Computed values

1. ZrF4 (β polymorph), (100) surface, reaction Zr* + F* + C2H6(g) → Zr(C2H5)* + HF(g) at a top Zr atom (originally bonded to 6 F), in-plane supercell area: 1.54 nm2: HSE06-D3(BJ)//r2SCAN+rVV10 (remark: not checked against measurements) ligand uptake energy (negative = exothermic) 2.01 eV
2. t-phase HfO2 (space group P42/nmc), epitaxial constraint: polar phase (111), biaxial strain 0%, orientation chosen by lowest energy for this phase: HSE06 on r2SCAN+rVV10 geometries (remark: not checked against measurements) highest occupied electronic level measured from that of the polar Pca2_1 film, with energies lined up at the anions -0.16 eV, conduction band minimum relative to that of the polar Pca21 film (aligned at the anions) 0.05 eV